First-principles data

- YSc2Zr2N5 (R3m): isotropic Eliashberg theory in r²SCAN r2SCAN-based isotropic Migdal–Eliashberg critical temperature corrected for spin-orbit interaction where applicable 1.3 K
- cubic titanium trialuminide, spin-orbit: if heavy: isotropic Eliashberg theory in r²SCAN r2SCAN-based isotropic Migdal–Eliashberg critical temperature corrected for spin-orbit interaction where applicable 0.0 K
- B1 C3 Sc2 Zr1 (P4/mmm), spin-orbit: if heavy: isotropic Eliashberg theory in r²SCAN r2SCAN-based isotropic Migdal–Eliashberg critical temperature corrected for spin-orbit interaction where applicable 0.0 K
- Cu3SiH (Pm-3m), spin-orbit: if heavy: isotropic Eliashberg theory in r²SCAN r2SCAN-based isotropic Migdal–Eliashberg critical temperature corrected for spin-orbit interaction where applicable 2.4 K
- Heusler ScPd<sub>2</sub>Sn (Fm-3m), spin-orbit: if heavy: Eliashberg theory (on r²SCAN's linear response, with PBEsol's spin-orbit correction) r2SCAN-based isotropic Migdal–Eliashberg critical temperature corrected for spin-orbit interaction where applicable 2.8 K, anisotropic Eliashberg Tc with the r2SCAN functional (incl. SOC correction, if any) 3.1 K, r2SCAN e-ph coupling parameter λ (incl. SOC correction, if any) 0.77, logarithmic average phonon frequency ω<sub>log</sub> in r2SCAN, including any spin-orbit correction 7.5 meV, r2SCAN electronic specific heat coefficient γ, including any spin-orbit correction 7.14 mJ/(mol K²), r2SCAN London penetration depth λ<sub>L</sub> in the clean limit, including any SOC correction 59 nm
- B1 Be8 C3 (Pm-3m), spin-orbit: if heavy: isotropic Eliashberg theory in r²SCAN r2SCAN-based isotropic Migdal–Eliashberg critical temperature corrected for spin-orbit interaction where applicable 1.5 K
- ReB2-type RuB2 (P63/mmc), spin-orbit: if heavy: isotropic Eliashberg theory in r²SCAN r2SCAN-based isotropic Migdal–Eliashberg critical temperature corrected for spin-orbit interaction where applicable 4.1 K
- As3 C1 V4 (P6<sub>3</sub>/mmc), spin-orbit: if heavy: isotropic Eliashberg theory in r²SCAN r2SCAN-based isotropic Migdal–Eliashberg critical temperature corrected for spin-orbit interaction where applicable 0.0 K
- D0a TaNi<sub>3</sub>, spin-orbit: if heavy: Eliashberg theory (on r²SCAN's linear response, with PBEsol's spin-orbit correction) r2SCAN-based isotropic Migdal–Eliashberg critical temperature corrected for spin-orbit interaction where applicable 0.0 K, anisotropic Eliashberg Tc with the r2SCAN functional (incl. SOC correction, if any) 0.0 K, r2SCAN e-ph coupling parameter λ (incl. SOC correction, if any) 0.24, logarithmic average phonon frequency ω<sub>log</sub> in r2SCAN, including any spin-orbit correction 19.2 meV, r2SCAN electronic specific heat coefficient γ, including any spin-orbit correction 6.46 mJ/(mol K²), electron–phonon coupling constant times mean square phonon energy 115 meV²